At the r2SCAN+rVV10 level, a top Zr atom (originally bonded to 6 F) carrying 2 OH (the surface has 2 F fewer) on (100) face of β-ZrF₄ (cell area 1.54 nm²) shows a q_Bader(Zr) of 2.82 e, a sum of the Bader charges of the ligands of -1.22 e, an outward relaxation of the Zr atom of 0.02 Å, a shortest bond distance from the Zr atom to the surface of 2.05 Å and a number of surface bonds retained by the Zr atom of 4.
According to r2SCAN+rVV10, a top Zr atom (originally bonded to 6 F; already out on the surface, 6.4 Å from its lattice site) carrying 1 Br (the surface has 1 F fewer) on fluorinated monoclinic ZrO₂(-111) surface at a F coverage of 18.0 nm⁻² (rebuilt surface, 1.33 nm² simulation cell) (remark: the surface has many rebuilt forms, and lower ones may exist; the surface is metastable, as it has a lower form) has a q_Bader(Zr) of 2.71 e, an outward relaxation of the Zr atom of -0.01 Å, a shortest bond distance from the Zr atom to the surface of 2.21 Å and a number of surface bonds retained by the Zr atom of 3.
At the r2SCAN+rVV10 level, the added Zr atom (originally bonded to 6 F) carrying 4 CH3COO (the surface has 4 F fewer) on β-ZrF₄(100) plus one ZrF₄ formula unit (cell area 1.54 nm²) (remark: a state may be metastable) shows a q_Bader(Zr) of 2.81 e, a sum of the Bader charges of the ligands of -2.56 e, an outward relaxation of the Zr atom of 0.07 Å, a shortest bond distance from the Zr atom to the surface of 2.02 Å and a number of surface bonds retained by the Zr atom of 3.